Calculated properties

When [Hf(OH)5(H2O)]⁻(aq) (octahedral, singlet) is calculated with B3LYP-D4/C-PCM with 12 explicit outer waters, the mean Hf–O(hydroxo) distance is 2.091 Å, the average hafnium–water bond length is 2.339 Å, the average number of H-bonds donated to outer-shell waters is 5.7 and the avg. no. of H-bonds accepted from outer H₂O is 8.3.
When [Hf(OH)3(H2O)4]+ in water (pentagonal bipyramidal, singlet) is calculated with B3LYP-D4/C-PCM with 12 explicit outer waters, the mean Hf–O(hydroxo) distance is 2.067 Å, the average hafnium–water bond length is 2.285 Å, the average number of H-bonds donated to outer-shell waters is 10 and the avg. no. of H-bonds accepted from outer H₂O is 4.